We ran r²SCAN+rVV10 on the reaction Al* + 3 F* + 2 SiCl4(g) → Al vacancy + AlFCl2(g) + 2 SiFCl3(g) at a top Al atom (originally bonded to 4 F and 2 O) on amorphous AlOF (a-AlOF) (restructured surface, 1.39 nm² supercell) (remark: this method missed its lab check on which materials etch; one site of one small amorphous model) and found that its overall reaction energy per atom removed is 4.94 eV.
We ran r²SCAN-D4//ωB97X-D3(BJ) on the dissociative (e,2e) ionization of gas-phase GeCl3(OH) to OH⁺ and neutral GeCl3 (remark: not checked against measurements) and found that its thermochemical threshold energy at 0 K is 16.95 eV.
When an In atom (bonded to 5 O; 2.84 Å from the defect) at interstitial H (charge +1; as a hydroxyl; nearest metals Ga at 2.4 Å, Ga at 2.6 Å, In at 2.8 Å, Zn at 3.1 Å and In at 3.3 Å) in amorphous In-Ga-Zn-O (In:Ga:Zn = 1:1:2) is calculated with HSE06 on r²SCAN geometries (remark: such values missed their lab check, which had only other elements; a learned potential made the glass), the quadrupole coupling C_Q of ¹¹⁵In is 312 MHz.
When the reaction [C2H3O2]* + MoO2Cl2 → Cl* + [C2H3O2]MoO2Cl at a full inhibitor layer of acetic acid (bound by AcOH + OH* → C2H3O2* + H2O; 0.7 per nm²) on methylated a-SiO2 representing SiOCH, with surface densities of 2.8 nm⁻² for Si-CH3 and 1.4 nm⁻² for OH (1.45 nm² slab cell, gas phase at 10 Pa) is calculated with transition-state theory on ωB97M-V//r²SCAN+rVV10 (remark: not checked against measurements; an unconfirmed saddle; one patch of a glass that a learned potential made; the slab may have a lower form; with estimated vibrations), the log10 of the net rate per site in s⁻¹, ignoring competing reactions (250 °C) is -8.3, the log10 of the net rate per site in s⁻¹, ignoring competing reactions (400 °C) is -6.4 and the log10 of the net rate per site in s⁻¹, ignoring competing reactions (550 °C) is -5.2.
We ran r²SCAN-D4//ωB97X-D3(BJ) on the gas-phase ion-pair formation e⁻ + Rh(C5Me5)(C2H4) → Rh(C2H4)⁺ + C5Me5⁻ + e⁻ (remark: not checked against measurements) and found that its thermochemical threshold energy at 0 K is 9.29 eV.
We ran transition-state theory on HSE06-D3(BJ)//r²SCAN+rVV10 on the reaction HfCp2Cl2 → Hf(C5H5)2Cl* + Cl* (opening one of the surface's Si-Si bonds; HfCp2Cl2 = dichlorobis(cyclopentadienyl)hafnium) on H/Si(100)-(2×1) at one H per dimer atom (1.18 nm² slab cell, gas phase at 10 Pa) (remark: r2SCAN+rVV10 missed its lab check on sticking probabilities; a lower path may exist; the product can fall back, so it assumes a further step that takes 1 s; the saddle may be that of another motion; with estimated vibrations) and found that its log10 of the net rate per site in s⁻¹, ignoring competing reactions (150 °C) is -19.1, its log10 of the net rate per site in s⁻¹, ignoring competing reactions (250 °C) is -15.8, its log10 of the net rate per site in s⁻¹, ignoring competing reactions (350 °C) is -14.0 and its log10 of the net rate per site in s⁻¹, ignoring competing reactions (450 °C) is -13.9.
When the reaction Mo(C6H6)2* → Mo(cyclo[CCHCHCHCHCH])(C6H6)* + H* on Mo(110) is calculated with harmonic transition-state theory on rev-vdW-DF2 (remark: this method missed its lab check on barriers), the log10 of the forward rate constant in s⁻¹ (200 °C) is 7.7, the log10 of the forward rate constant in s⁻¹ (300 °C) is 8.7, the log10 of the forward rate constant in s⁻¹ (400 °C) is 9.4, the log10 of the backward rate constant in s⁻¹ (300 °C, per site at unit coverages) is -23.5 and the log10 of the reaction probability per collision from the gas (300 °C) is 0.0.
When the band of the symmetric N-H stretch of NH2 bonded to Si (one mode per cell) at the reacting site after the step N-H* + MoF6 → N-MoF5* + HF on β-Si3N4(0001) functionalized with NH2 at 6.0/nm² and NH at 6.0/nm² (cell area 1.5 nm²) is calculated with DFT-PBEsol (remark: the product may have lower forms), the mean length of the stretching bonds is 1.022 Å.
We ran DFT-HSE06 on Zr on Ge's site in α-GeSe in Pnma (with the pure elements as reservoirs) (remark: a hybrid suits this metal reservoir poorly; not checked against measurements) and found that its formation energy with Fermi level in mid gap is -1.55 eV, its most stable charge with Fermi level in mid gap is 1 e, its formation energy with Fermi level at valence band top (charge +2) is -2.82 eV, its formation energy with Fermi level at valence band top (charge +1) is -2.24 eV and its formation energy with Fermi level at valence band top (charge 0) is -0.99 eV.
We ran LAK + Boltzmann transport with a constant mean free path on YPdZn in Pnma (r2SCAN structure, axes b < a < c) (remark: the same calculation in r2SCAN missed its lab check; so anisotropic that a polycrystal's value can lie far from the mean) and found that its apparent carrier density from the size of the mean Hall coefficient at 295 K is 2.83 ×10²² cm⁻³ and its Hall mobility at 295 K per nm of mean free path is 1.36 cm²/(V s).
When *SiH2N(C(CH3)(NCH3))(CH3) → *SiHN(C(CH3)(NCH3))(CH3) + *H over Ni(111) is calculated with rev-vdW-DF2 (remark: not checked against measurements), the reaction energy (each species adsorbed separately) is -0.26 eV.
We ran ωB97M-V//r²SCAN+rVV10 on the reaction C2H3O2* + H2O → AcOH + OH* at a full inhibitor layer of acetic acid (bound by AcOH + OH* → C2H3O2* + H2O; 3.9 per nm²) on amorphous Ta2O5 with 4.7 OH/nm² (1.27 nm² supercell) (remark: r2SCAN+rVV10 missed its lab check on layers' densities and losses; one patch of a glass that a learned potential made; the reference surface relaxed to a lower form; the slab has a lower form) and found that its transition-state energy (relative to the separated reactants) is -0.73 eV, its reaction energy (from the separated reactants to the adsorbed products) is -0.76 eV, its reaction energy (from the separated reactants to the separated products) is 0.63 eV and its desorption energy of the gaseous product is 1.39 eV.
When the reaction AlHF2* → AlHF* + F* on Ir(111) is calculated with optB88-vdW//rev-vdW-DF2 (remark: this method puts whole depositions too far uphill; a bond is so stretched that an adsorbate may be little more than its pieces), the reaction energy (each species adsorbed separately) is 1.17 eV.
We ran RPBE on Al (aluminum) in Fm-3m (under uniaxial strain perpendicular to (111), in-plane lattice parameters fixed) (remark: past the first instability in r2SCAN) and found that its true tensile stress (at 18% tensile strain) is 9.93 GPa, its true tensile stress (at 21% tensile strain) is 10.3 GPa, its true tensile stress (at 24% tensile strain) is 10.4 GPa, its true tensile stress (at 27% tensile strain) is 10.5 GPa, its true tensile stress (at 30% tensile strain) is 10.4 GPa and its true tensile stress (at 33% tensile strain) is 10.2 GPa.
When an In atom (bonded to 6 O; 3.77 Å from the defect) at an O vacancy holding one H (charge +1; as H on metal; the missing O was bonded to 3 In and 1 Zn; nearest metals Zn at 1.8 Å, In at 2.2 Å, In at 2.3 Å, In at 2.5 Å and Zn at 3.0 Å) in am-InGaZnO4 is calculated with DFT-r2SCAN (remark: such values missed their lab check, which had only other elements; a learned potential made the glass), the quadrupole coupling C_Q of ¹¹⁵In is -279 MHz and the field-gradient asymmetry η is 0.74.
When the gas-phase dissociative ionization e⁻ + SiH3(NHtBu) → SiH2(NHtBu)⁺ + H + 2 e⁻ is calculated with B2GP-PLYP-D3(BJ)//ωB97X-D3(BJ) (remark: not checked against measurements), the thermochemical threshold energy at 0 K is 9.86 eV.